rhombohedral Al$_8$Mn$_5$, Co substituting for Mn (next to 6 Al and 6 Mn), 1-in-10 replacement
functional: MACE-MPA-0 (machine-learned potential)
substitution energy: -0.12 eV

orthorhombic GaGe$_4$La$_2$Zn$_3$ (C222), Ba substituting for La, 1-in-6 replacement
functional: PBEsol
substitution energy: 0.15 eV

MnTiVSe4 (P1), Ru substituting for Ti, 1 in 4
functional: LDA
remark: doubtful: it includes the strain energy of another functional's geometry
substitution energy: 2.46 eV

tetragonal C$_3$Hf$_2$V (I4/mmm), P substituting for C (next to 2 Hf and 4 V), 1-in-15 replacement
functional: HSE06
substitution energy: -1.10 eV